| Crystal | Method | Remark | Log10 of the forward rate constant in s⁻¹ (200 °C, per site at unit coverages) | Log10 of the forward rate constant in s⁻¹ (300 °C, per site at unit coverages) | Log10 of the forward rate constant in s⁻¹ (400 °C, per site at unit coverages) | Log10 of the backward rate constant in s⁻¹ (300 °C, per site at unit coverages) |
|---|---|---|---|---|---|---|
| the reaction IrF2* + H* → IrF* + HF* on Ir(100) | harmonic transition-state theory on optB88-vdW//rev-vdW-DF2 | the same calculation in rev-vdW-DF2 missed its lab check on barriers | 7.3 | 8.3 | 8.9 | 4.9 |